Simulation summary

- Y2CrMoCSi2 (Cm), (010) surface, 7.4 Å film: r²SCAN+rVV10 WF 3.90 eV
- cubic Rh5Sr8 (Pm-3m), neutral missing Rh atom (V(Rh)) (site 3 of 3), 26-atom cell: r²SCAN mean outward relaxation of the nearest neighbours around the defect 0.123 Å, maximum host-atom displacement Δr_max 0.126 Å
- tetragonal Co2CaAs2(100) slab (P4/nmm), 6.1 Å film: PBEsol DOS near E_F (about ±0.2 eV) 0.792 states/eV per atom, maximum local spin moment 0.000 μ_B
- orthorhombic MoW (Amm2), neutral missing Mo atom (V(Mo)) (site 1 of 3), 36-atom cell, Mo-rich: r²SCAN (remark: doubtful) defect formation enthalpy ΔH_f 3.49 eV
- rhombohedral CdCl2 (R-3m), atomically thin sheet, 5 layers: HSE06@PBE VBM depth below vacuum 8.87 eV
- monoclinic Al4GaInN2P4 (Cm): r²SCANh excess enthalpy over a mechanical mixture of Imm2 InAl2NP2 and Imm2 GaAl2NP2 0.762 meV atom⁻¹
- rhombohedral Zr8C5N3 (R-3m), C-site B (B(C)) (site 2 of 3), 1 in 10: LDA DOS near E_F (about ±0.4 eV) 0.240 states/eV per atom
- A15 W3Si: LDA DOS near E_F (about ±0.4 eV) 0.442 states/eV per atom
- tetragonal Zn4Au5Ge(110) slab (P4/mmm), 4.5 Å film: r²SCAN surface energy per unit area 0.62 J m⁻²
- hexagonal WTaCN (P-6m2): HSE06 computed E_g 0.00 eV
- monoclinic CdMgSeTe (Cc): HSE06 computed smallest direct gap 2.288 eV, directional harmonic mean hole mass ⟨1/m_h*⟩⁻¹ 0.397 m0
- MgNb2S4 (Pnnm), (100) surface, 11.5 Å film: r²SCAN surface energy per unit area 1.59 J m⁻²